Q: What does DFT (r2SCAN) give for RbSO3Br (P-3m1)?
A: The net spin moment is 0.00 μB/atom.

Task: estimate the DFT (PBEsol) result for HfCu2Si2 (I4/mmm).
Answer: net spin moment 0.00 μB/atom

Q: What does DFT (r2SCAN) give for UReB4 (Cmmm)?
A: The net spin moment is 0.00 μB/atom.

Task: estimate the DFT (r2SCAN) result for MoSiP (C2/m).
Answer: net spin moment 0.00 μB/atom

Q: What does r²SCAN+rVV10 give for barium hydride (P4/nmm)?
A: The net spin moment is 0.00 μB/atom.

Q: What does DFT (r2SCAN) give for CaTi2N3 (Immm)?
A: The net spin moment is 0.00 μB/atom.

Q: What does r²SCAN+rVV10 give for Nb2PTe2 (P63/mmc)?
A: The net spin moment is 0.08 μB/atom.

Task: estimate the DFT (r2SCAN) result for LiLuS2 (R-3m).
Answer: net spin moment 0.00 μB/atom

Task: estimate the DFT (r2SCAN) result for Dy5S6 (C2/m) (remark: 4f moments left out).
Answer: net spin moment 0.00 μB/atom

Task: estimate the DFT (PBEsol) result for Pr2MgAu4Hg2 (R-3m) (remark: 4f moments left out).
Answer: net spin moment 0.00 μB/atom

Task: estimate the r²SCAN+rVV10 result for cesium aluminum hydride (I41/amd).
Answer: net spin moment 0.00 μB/atom

Q: What does DFT (r2SCAN) give for Zr2NS (P63/mmc)?
A: The net spin moment is 0.00 μB/atom.